With AM05, we obtain for Ta2Hf2MoP5 (space group P-6m2, #187) (with the lattice vectors of Ta2Nb2MoP5) a DOS near EF (about ±0.2 eV) of 0.558 states/eV per atom.
Calculations on Ge5Si2C (space group P3m1, #156) (+1.5% [11-20] uniaxial strain, lateral dimensions fixed) with HSE06 yield a DOS near EF (about ±0.2 eV) of 0.047 states/eV per atom, an E(ε) − E(0) of 2.226 meV/atom and a σ (uniaxial, tension positive) of 2.435 GPa.
With HSE06, we obtain for Sr2NiP (space group Amm2, #38) (with the lattice vectors of Ca2NiP) a DOS near EF (about ±0.2 eV) of 0.502 states/eV per atom and a mean Fermi velocity ⟨vF⟩ of 3.359 10⁵ m/s.
With r2SCAN+rVV10, we obtain for NbGa3 (space group I4/mmm) (+1.6% uniaxial strain along [001]) a DOS near EF (about ±0.2 eV) of 0.140 states/eV per atom, an E(ε) − E(0) of 3.034 meV/atom and a σ (uniaxial, tension positive) of 3.959 GPa.
Calculations on NiTaP2 (space group P63/mmc) with LDA yield a DOS near EF (about ±0.2 eV) of 0.391 states/eV per atom.
With PBEsol, we obtain for IrSn2 (space group I4/mcm, #140) a DOS near EF (about ±0.2 eV) of 0.367 states/eV per atom, a free-carrier plasma energy averaged over all directions of 5.200 eV, a basal-plane Drude plasma energy ħω_p of 5.646 eV, a Drude plasma frequency for light polarized along c of 4.168 eV, a ρ0λ averaged over transport directions of 14.67 10⁻¹⁶ Ω m² and a ρλ perpendicular to the c-axis of 12.85 10⁻¹⁶ Ω m².
Calculations on WRuIr2 (space group I4/mmm, #139) with LDA (VWN) yield a DOS near EF (about ±0.2 eV) of 0.700 states/eV per atom and a mean Fermi velocity ⟨vF⟩ of 4.621 10⁵ m/s.
With r2SCAN, we obtain for CoPt3 (space group Pm-3m, #221) (biaxial ε∥ = -3%, (001) plane) a DOS near EF (about ±0.2 eV) of 0.798 states/eV per atom, a mean Fermi velocity ⟨vF⟩ of 4.171 10⁵ m/s, a spin polarization near the Fermi level of -11.46 %, a largest atomic spin magnetic moment of 2.251 μ_B, an E(ε) − E(0) of 30.09 meV/atom and an average in-plane stress (tensile positive) of -11.60 GPa. When unstrained CoPt3 (Cu3Au type, Pm-3m) is measured, the ordered moment is 1.64 μB (for Co, atomically ordered).
Calculations on SrAuGa2Sn (space group Imm2) with PBEsol yield a DOS near EF (about ±0.2 eV) of 0.288 states/eV per atom, a G_Hill of 21.69 GPa, a VRH-averaged elastic modulus E of 58.42 GPa, a free-carrier plasma energy averaged over all directions of 4.721 eV, a ρ0λ averaged over transport directions of 18.49 10⁻¹⁶ Ω m² and a Hill-averaged Poisson ratio of 0.346.
Calculations on ScNi2Si (space group P6_3/mmc, #194) with AM05 yield a DOS near EF (about ±0.2 eV) of 0.515 states/eV per atom.
With HSE06, we obtain for Ti3InGa2 (space group P4/mmm, #123) a DOS near EF (about ±0.2 eV) of 0.442 states/eV per atom.
Calculations on CoPt8 (space group I4/mmm, #139) (under 10 GPa pressure) with HSE06 yield a DOS near EF (about ±0.2 eV) of 0.599 states/eV per atom, a spin polarization near the Fermi level of 2.27 % and a largest atomic spin magnetic moment of 2.493 μ_B.